Calculated properties

HSE gives V3C2N in Immm a near-Fermi-level density of states (DOS, window half-width ≈ 0.2 eV) of 0.423 states/eV per atom.
GGA-PBEsol predicts that Zr₃TiN in Pm3̄m has a near-Fermi-level density of states (DOS, window half-width ≈ 0.2 eV) of 0.979 states/eV per atom, a Hill-averaged shear modulus GH of 83.16 GPa, a VRH Young's modulus of 210.5 GPa, a single-crystal elastic constant C11 of 254.2 GPa, a single-crystal elastic constant C12 of 97.55 GPa and a single-crystal elastic constant C44 of 86.56 GPa.
r²SCAN+rVV10 predicts that Ta₆PtAg in Pm3̄ (remark: doubtful: the average over energy may be far from the value at the Fermi level itself, and can even change the other way) has a near-Fermi-level density of states (DOS, window half-width ≈ 0.2 eV) of 1.058 states/eV per atom.
r²SCAN gives Hf₄NiAl in I422 a near-Fermi-level density of states (DOS, window half-width ≈ 0.2 eV) of 1.060 states/eV per atom, a direction-averaged Drude plasma frequency of 2.347 eV, a Drude plasma frequency for light polarized in the basal plane of 1.982 eV, a c-axis unscreened plasma energy of 2.945 eV, a directionally averaged resistivity–mean free path product of 17.93 10⁻¹⁶ Ω m² and a basal-plane resistivity scaling figure of merit (ρ0λ) of 21.75 10⁻¹⁶ Ω m².
HSE predicts that TiTa₃C₂P₂ in P3m1 (using the TiV₃C₂P₂ cell parameters) has a near-Fermi-level density of states (DOS, window half-width ≈ 0.2 eV) of 0.193 states/eV per atom.
vdW-DF3-opt1 predicts that Nb₆AlBi in Pm3̄ has a near-Fermi-level density of states (DOS, window half-width ≈ 0.2 eV) of 1.301 states/eV per atom.
rSCAN predicts that TaSe2 in R-3m (-2.25% uniaxial strain along [11-20]) has a near-Fermi-level density of states (DOS, window half-width ≈ 0.2 eV) of 0.511 states/eV per atom and an average Fermi velocity of 5.262 10⁵ m/s.
GGA-PBEsol predicts that CdNbCu4 in F-43m has a near-Fermi-level density of states (DOS, window half-width ≈ 0.2 eV) of 0.905 states/eV per atom, a Hill-averaged shear modulus GH of 63.19 GPa, a VRH Young's modulus of 167.7 GPa, a single-crystal elastic constant C11 of 221.2 GPa, a single-crystal elastic constant C12 of 131.5 GPa and a single-crystal elastic constant C44 of 79.53 GPa.
optB88-vdW predicts that WMo₂ in P1̄ ((010) plane strained biaxially by -3%) has a near-Fermi-level density of states (DOS, window half-width ≈ 0.2 eV) of 0.592 states/eV per atom.
GGA-PBEsol predicts that ordered Ga₂P₀.₅Sb₀.₅Bi in R3m has a near-Fermi-level density of states (DOS, window half-width ≈ 0.2 eV) of 0.098 states/eV per atom.
DFT-LDA predicts that L21 Fe₂MnGa in Fm3̄m (remark: not the ground state) has a near-Fermi-level density of states (DOS, window half-width ≈ 0.2 eV) of 0.626 states/eV per atom, an average Fermi velocity of 1.470 10⁵ m/s, a degree of spin polarisation around EF of 80.32 % and a maximum spin magnetic moment on a single atom of 2.495 μB.
optB86b-vdW predicts that ScV₂N₂ in Immm has a near-Fermi-level density of states (DOS, window half-width ≈ 0.2 eV) of 0.528 states/eV per atom.